Formula & Symmetry & Case & Method & Remark & Result & measured \\
\hline
Sb2O3 & Pccn & - & HSE06 hybrid DFT & - & calculated E$_{g}$^dir 2.822 eV & optical gap = 3.3 eV (orthorhombic) \\
LaOH & P4/nmm & N dopant on an O site ($\mathrm{N_{O}}$), 1 out of 8 & DFT (PBE) & - & cell length a 8.136 Å; c 5.705 Å; average distance from the dopant site to its 4 nearest neighbors 2.468 Å; volumetric strain based on volume per atom 0.663 % & - \\
ZrSnS$_{3}$Se & P3m1 & In dopant on a Sn site ($\mathrm{In_{Sn}}$), 1 out of 4 & PBE+D3(BJ) & - & cell length a 3.685 Å; c 11.55 Å; average distance from the dopant site to its 6 nearest neighbors 2.620 Å; volumetric strain based on volume per atom -1.617 % & - \\
monoclinic cobalt monogermanide (100) surface & C2/m & 16.9 Å thin film & DFT-LDA & - & E$_{surf}$ 2.2 J/m^2 & - \\
NbWS$_{2}$Se$_{2}$ & P-6m2 & neutral antisite W on the Nb sublattice ($\mathrm{W_{Nb}}$), simulation box of 24 atoms & optB88-vdW & doubtful & average DOS within approximately ±0.4 eV of the Fermi level 0.314 states/eV per atom & - \\
magnesium tin nitride (MgSnN$_{2}$) & R3m & (11-20) surface plane, 8.4 Å thin film & MACE-MPA-0 (machine-learned potential) & - & E$_{surf}$ 1.4 J/m^2 & - \\
MgPbO$_{2}$ (100) surface & P4/nmm & 4.8 Å thin film & DFT (PBE) & - & average nearest-neighbor distance 2.052 Å; slab thickness between the outermost nuclei 3.438 Å; shortest nearest-neighbor distance 1.853 Å & - \\
TiTaSi4 & Amm2 & - & vdW-DF-cx & doubtful: it includes the strain energy of another functional's geometry & E$_{f}$ -0.5 eV/atom & - \\
Mg3ZnSe4 & Pm-3m & - & PET-OMat-S (machine-learned potential) & - & E$_{f}$ -1.0 eV/atom & - \\
α-manganese telluride & - & neutral Te vacancy ($\mathrm{V_{Te}}$), simulation box of 36 atoms & DFT (PBE) & - & average DOS within approximately ±0.4 eV of the Fermi level 0.376 states/eV per atom; spin polarization near the Fermi level 0.26 %; total spin moment m$_{s}$ of the cell 0.304 μB; highest spin magnetic moment among all atomic sites 4.054 μB & - \\
ordered Sn$_{0.5}$Ge$_{0.25}$Si$_{0.25}$ & R3m & - & DFT (PBEsol) & - & softest optical mode frequency at q = 0 (negative if unstable) 44.98 cm⁻¹ & - \\
WMoN2 & P3m1 & neutral N vacancy (next to 3 Mo and 1 W), 36-atom cell & r2SCAN+SOC & - & average DOS within approximately ±0.4 eV of the Fermi level 0.635 states/eV per atom & - \\
PtNiSi & I-4m2 & neutral Pt vacancy ($\mathrm{V_{Pt}}$), simulation box of 24 atoms & DFT (PBE) & - & average DOS within approximately ±0.4 eV of the Fermi level 0.467 states/eV per atom & - \\
Sc$_{2}$InN$_{3}$ & Immm & C dopant on a N site ($\mathrm{C_{N}}$) (site 1 of 2), 1 out of 15 & DFT (PBEsol) & - & cell length a 3.231 Å; unit-cell edge length b 4.567 Å; c 9.558 Å; average distance from the dopant site to its 6 nearest neighbors 2.274 Å; volumetric strain based on volume per atom 0.756 % & - \\
Pd$_{5}$Cu$_{2}$ (100) surface & C2/m & 10.9 Å thin film & DFT (PBE) & - & electron work function 4.9 eV & - \\
BYNO (Ba$_{2}$YNbO$_{6}$) & Fm-3m & (110) surface plane, 12.0 Å thin film & r2SCAN+rVV10 & - & electron affinity χ 2.6 eV & - \\
ordered Hg$_{0.5}$Cd$_{0.5}$S$_{0.5}$Te$_{0.5}$ (11-20) surface & P3m1 & 4.4 Å thin film & r2SCAN meta-GGA & - & average nearest-neighbor distance 2.538 Å; slab thickness between the outermost nuclei 3.106 Å; shortest nearest-neighbor distance 2.461 Å & - \\
ordered Ga$_{0.4}$Al$_{0.6}$As$_{0.4}$Sb$_{0.6}$ & Cm & - & PET-OMAD-S (machine-learned potential) & - & E$_{f}$ -0.2 eV/atom & - \\
MgSn3O4 & I4mm & sheet, 2 layers & PBE+D3(BJ) & - & hole effective mass (harmonic mean over directions) 1.376 m₀ & - \\
beta-molybdenum disilicide & P6$_{2}$22 & - & r2SCAN+rVV10 & - & calculated E$_{g}$^dir 0.699 eV & - \\
Be4NiSi & F-43m & neutral Be-on-Ni antisite, 24-atom cell & DFT (PBEsol) & - & average DOS within approximately ±0.4 eV of the Fermi level 0.236 states/eV per atom & - \\
CoPt & - & (11-20)-cut slab, ~8 Å thick ({110} of the parent cubic lattice), outermost Co replaced by Ni & DFT-LDA & - & magnetization M 0.9 μB/atom & - \\
KSn$_{3}$P$_{3}$ & Pnma & - & DFT (PBE) & - & volume per atom 29 Å³/atom & - \\
L11 PtCu & R-3m & neutral Pt-on-Cu antisite, 32-atom cell & DFT (PBE) & - & average nearest-neighbor outward relaxation at the defect site 0.025 Å; maximum host-atom displacement 0.051 Å & - \\